First-principles data

| Formula | Space group | Case | Theory | Remark | Result |
|---|---|---|---|---|---|
| zincblende GeSi | - | W-on-Si substitution, ordered model, q = -1, S = 1/2, without phonon-carrier scattering, n_def = 1×10²⁰ cm⁻³ | HSE06 (partly with r2SCAN force constants) + T-matrix and Boltzmann transport | the same calculation in r2SCAN missed its lab check on dopants that give free carriers; leaves out scattering by the defect's spin or reorientation; from a small supercell, whose images affect the defect strongly; the real, disordered material conducts heat much less well; the force constants are rough | κL (300 K, boundary MFP 20 nm) 7.30 W/m·K; κL (300 K, boundary MFP 100 nm) 13.5 W/m·K; κL (300 K, boundary MFP 1000 nm) 20.8 W/m·K |
| amorphous GaZnO_x (Ga/Zn = 1/2) | - | Zn atom (bonded to 4 O; 2.68 Å from the defect) at an O vacancy holding one H (charge -1; as H on metal; the missing O was bonded to 3 Ga; nearest metals Ga at 1.5 Å, Ga at 1.9 Å, Ga at 2.0 Å, Zn at 2.5 Å and Zn at 3.4 Å) | r²SCAN | not checked against measurements; a learned potential made the glass; it may ionize in a larger cell; metals trap two of the electrons, and in HSE06 such forms are almost never as stable as charge +1; without the cell's charged background, about 0.2 eV higher per unit of positive charge; with the core hole its sign may differ | Zn 1s binding energy shift in the initial-state approximation, relative to the Zn mean in the pristine film -0.37 eV; Zn 1s BE shift (initial state only, same atom, defective minus pristine) -0.20 eV |
| Zn_Hf near the a-HfO2/a-InGa3Zn2O8 interface | - | z = 0.9 Å into a-HfO2 (z = 0 at interface 2), bonding neighbors: 6 O | r²SCAN | one site in one model; shallow levels aren't counted | stable charge state at the a-InGa3Zn2O8 VBM 0.00 e; q at EF = E_CBM of amorphous InGa3Zn2O8 -2 e |
| h-BN | P63/mmc | Al on B's site next to B on N's site, at the measured lattice, charge -1, spin 1/2, about Cs symmetry, nucleus: N with 2 B at 1.41 Å and 1 Al at 1.77 Å, 3.13 Å from the atom with the most spin, mean of 2 alike | HSE06 | - | isotropic part of the nitrogen-14 hyperfine tensor 5.17 MHz; dipolar hyperfine coupling T of ¹⁴N (A∥ = A_iso + 2T) 0.97 MHz; ¹⁴N nuclear quadrupole coupling constant -1.90 MHz; quadrupolar asymmetry parameter ηQ 0.08; N↑ − N↓ in the atom's Voronoi cell 0.016 electrons; atomic s spin population ρs (PAW sphere) 0.002 electrons |
| AlAs (F-43m) with Se on 6.25% of the As sites (1.4×10²¹ cm⁻³) | - | periodic array of neutral dopants, at the undoped r2SCAN lattice, no spin-orbit coupling | LAK on r2SCAN geometries | the same calculation in HSE06 missed its lab check | computed band gap change of the undoped host at the same electron concentration in a jellium background -0.010 eV; optical effective mass of the undoped host with the same number of electrons added in a jellium background 0.461 m_e; unscreened ħω_p (undoped host, same electron count, jellium background) 2.02 eV |
| K-doped perovskite SrHfO3 with 1 V_O (2 K_Sr per 8 f.u.) | - | stress-free Pm cell, most stable ordering found, pseudocubic frame with a ≤ b ≤ c, single-domain state at 0 K, strain held fixed | PBEsol | not checked against measurements | a-axis large-signal dielectric constant κ for a ±1 MV/cm field swing 29.9; ΔPa at E = 1 MV/cm (stiffer polarity) 2.52 μC cm⁻²; energy storage density (ESD) at 1 MV/cm in the stiffer of the ±a directions 1.25 J/cm³; induced polarization along the a axis at 1 MV/cm for the softer field polarity 2.59 μC cm⁻²; stored energy density at 1 MV/cm along a (softer field polarity) 1.30 J/cm³ |
| amorphous InGaO_x (In/Ga = 1/2) | - | O atom (bonded to 1 In and 2 Ga; 2.98 Å from the defect) at interstitial H (charge -1; as H on metal; nearest metals Ga at 1.6 Å, In at 2.1 Å, Ga at 2.8 Å, Ga at 2.8 Å and Ga at 2.8 Å) | HSE06 on r2SCAN geometries | such values missed their lab check; a learned potential made the glass; usually not the lowest form at this charge | ¹⁷O quadrupole coupling C_Q (eQV_zz/h) 5.69 MHz |
| (10-14) surface of MgCl2 | - | reaction Mg(tfac)2* → Mg vacancy + Mg(tfac)2(g) (tfac = trifluoroacetylacetonate) at a top Mg atom (originally bonded to 5 Cl), surface area of 1.56 nm² per cell | rev-vdW-DF2//r2SCAN+rVV10 | not checked against measurements | energy cost of releasing the etch product from the surface into the gas phase 2.09 eV |
| Co_4 cluster on the clean wurtzite ZnO(10-10) surface | - | best structure from the search, no reaction with the substrate | PBEsol | the same calculation in r2SCAN+rVV10 missed its lab check; rests on an intact structure that is metastable against reacting with the surface; the flat form isn't level | energy gain per atom on clustering of isolated adatoms (positive if clustering is favourable) 0.79 eV; energy to remove one atom from the cluster as an isolated adatom 1.04 eV; excess energy per atom relative to the bulk metal 2.00 eV; Eb = (E_slab + n E_atom − E_cluster/slab)/n 3.82 eV; energy required to break up into separate 2- and 2-atom clusters on the surface 1.52 eV |
| nickel disilicide | Fm-3m | Co randomly substituted for Ni, 36% of Ni sites, equivalent to 12.1 per 100 total lattice sites | LDA on PBEsol geometries | - | Fermi-level DOS per atom 0.14 states/(eV atom) |
| amorphous SiO2 with an areal OH density of 4.1 groups/nm² | - | reaction O-H* + O-Mn(C5H5)* → (O)2Mn* + CpH (later ligand exchange; following O-H* + MnCp2 → O-Mn(C5H5)* + CpH; the grafted Mn is bonded to one O and one OH of the surface), A = 1.45 nm² per surface cell | r2SCAN+rVV10 | this method missed its lab check on barriers; one patch of a glass that a learned potential made | activation energy 0.60 eV; energy barrier of the reverse surface reaction, from adsorbed products 0.56 eV; effective energy barrier including the desorption step (largest climb from any state to any later state) 1.29 eV |
| theta-aluminum(III) oxide | C2/m | Hf-Si pair (Hf_Al–Si_Al), charge +1, spin 1/2, on the Al site with 4 O at a mean 1.77 Å and the Al site with 6 O at a mean 1.93 Å, about Cs symmetry, nucleus: Al with 6 O at 1.81 to 2.00 Å, 3.05 Å from the atom with the most spin, mean of 2 alike | DD-PBE0 on HSE06 geometries | this charge is never the stable one | quadrupole coupling constant CQ(²⁷Al) -5.18 MHz; N↑ − N↓ in the atom's Voronoi cell 0.010 electrons |
| wurtzite GaN with Zn on 16.7% of the cation sites and Hf on 16.7% of the cation sites | - | (0001) film at 0% biaxial strain, one quasi-random Ga32Zn8Hf8N48 cell, lowest unconstrained path found for polarization reversal in 48 formula units | r²SCAN | not checked against measurements | polarization switching barrier 91.0 meV per formula unit |
| the gas-phase protolysis Ta(OH)2Br3 + H2O → Ta(OH)3Br2 + HBr | - | - | PW6B95-D3(BJ)//ωB97X-D3(BJ) | the same calculation in ωB97M-V missed its lab check on activation energies; a lower saddle may exist | enthalpy of the singlet transition state for step 2 of 2 relative to the separated reactants at 298 K -1.8 kJ/mol |
| an N dangling bond (backed by three Ga) with added F near the interface of Al2SiO5 on GaN(0001) | - | 1.2 Å into the GaN from interface 2, the N face, (000-1), of GaN against Al2SiO5 | HSE06 | one site in one model; the passivant doesn't stay bonded at the defect; the defect moves or rebonds away from this site; its depth differs with its charge; this method missed its lab check | isotropic HFCC (14N) of the atom with the largest spin population, charge state -1 36.5 MHz |
| surface reaction MoF5* + SiCl3* → MoF4* + SiCl3F* on an Mo/Si-terminated (110) slab of tetragonal MoSi2 | - | - | harmonic transition-state theory on r2SCAN+rVV10//rev-vdW-DF2 | the same calculation in rev-vdW-DF2 missed its lab check on barriers | log10 of the forward rate coefficient in s⁻¹ per surface site at 200 °C, for unit coverages of the reactants 6.5; log10 of the forward rate coefficient in s⁻¹ per surface site at 300 °C, for unit coverages of the reactants 7.7; log10 of the forward rate coefficient in s⁻¹ per surface site at 400 °C, for unit coverages of the reactants 8.6; log₁₀(k_−1/s⁻¹), reverse step, per site with θ = 1 for each reacting adsorbate, T = 300 °C -1.9 |
| reaction IrCp(CO)2* → Ir(CO)2* + (Cp)* on Ir(100) | - | - | optB88-vdW//rev-vdW-DF2 | the same calculation in rev-vdW-DF2 missed its lab check; it probably has a faster way to split | apparent activation energy relative to the gas-phase reactant -3.88 eV |
| Aurivillius-phase strontium bismuth tantalum oxide | Cmc21 | Pt-on-Ta substitution, each chemical potential set to the energy per atom of the pure element | HSE06 | a hybrid suits this metal reservoir poorly; not checked against measurements | E_form (EF at midgap) 9.41 eV; thermodynamically stable charge state at EF = E_VBM + Eg/2 -1 e; formation energy E_f of the defect with charge +4 for a Fermi level at the top of the valence band 8.13 eV; formation energy E_f of the defect with charge +1 for a Fermi level at the top of the valence band 9.59 eV; formation energy E_f of the defect with charge 0 for a Fermi level at the top of the valence band 10.29 eV; formation energy E_f of the defect with charge -1 for a Fermi level at the top of the valence band 11.29 eV |
| HCHO coadsorbed with EtCp on Ru(0001) (EtCp preadsorbed at 1.9 nm⁻²) | - | in-plane cell area 1.59 nm² | rev-vdW-DF2 | - | adsorbate-induced work function change -0.04 eV |
| the reaction 5 MoH2Cp2(g) + 3 SiCl4(g) + 11 H2(g) → Mo5Si3(s) + 5 CpH(g) + 15/2 C2H4(g) + 5 C2H2(g) + 12 HCl(g) | - | - | RPBE//rev-vdW-DF2 | this method missed its lab check, putting depositions too far uphill | reaction energy (electronic) 12.95 eV; reaction free energy at 200 °C with each gas at 1 bar 3.85 eV; reaction free energy at 300 °C with each gas at 1 bar 1.80 eV; reaction free energy at 400 °C with each gas at 1 bar -0.19 eV |
| a-SiO2/a-InGaZnO4 stack | - | Si atom (bonded to 4 O at 1.57 to 1.77 Å; 2.8 Å from the defect's centre; 4.6 Å into the amorphous SiO2 from the interface) at an O vacancy (charge +2; 3.2 Å into the amorphous SiO2 from the interface) in a stack | HSE06 ΔSCF | atoms' shifts narrowly missed their lab check; one small model of the interface; includes a wider rearrangement of the stack; atoms move off their sites; the frozen core made Si's shifts 12% too large in test molecules; not converged with the cell's size | ΔEB(Si 2p) relative to the same atom in the defect-free system 2.20 eV |
| NH4⁺-assisted Si–N cleavage by aqueous HF2⁻ in the Si(CH3)3-NHSiH3 model of SiCN | - | with 3 extra waters treated explicitly, 1 mol L⁻¹ preassembled etchant, direct pathway involving no adduct | r2SCAN-D4/SMD//B3LYP-D4 | this method missed its lab check; ωB97M-V's Si-N barriers are far below those from measured etch rates | activation free energy at 25 °C (largest rise from the reactants or any earlier minimum) 62.3 kJ/mol; lg(k/s⁻¹) per bond from Eyring theory at 25 °C and c(preassociated etchant) = 1 mol/L 1.9 |
| amorphous Si3N4 terminated with 4.3 F and 4.3 NH per nm² | - | N atom (bonded to 3 H, and to Si of the surface; donating an H bond to N) of intact adsorbed NH3, θ = 0.86 nm⁻² | r2SCAN ΔSCF on r2SCAN+rVV10 geometries | its lab check passed, but had no case like this; one small patch, and a learned potential made the glass; the surface is metastable, as it has a lower form | N 1s core-level binding energy (CLBE, from the surface's pre-adsorption vacuum level, aligned to one measured peak) 406.23 eV; EB(N 1s) − EB(substrate N 1s) 3.42 eV; N 1s XPS shift due to initial-state effects, measured from the substrate's own peak 2.13 eV; final-state relaxation term in BE(N 1s) − BE(substrate N 1s) 1.29 eV |
| reaction Al(MeCp)Cl2* → Al(MeCp)Cl* + Cl* on Al-terminated D023-ZrAl3(110) | - | - | harmonic transition-state theory on r2SCAN+rVV10//rev-vdW-DF2 | the same calculation in rev-vdW-DF2 missed its lab check on barriers | log10(kf/s⁻¹) at 200 °C 11.8; log10(kf/s⁻¹) at 300 °C 11.9; log10(kf/s⁻¹) at 400 °C 12.1; log₁₀(k_−1/s⁻¹), reverse step, per site with θ = 1 for each reacting adsorbate, T = 300 °C 11.4; log₁₀ of the surface reaction probability per collision from the gas phase at 300 °C 0.0 |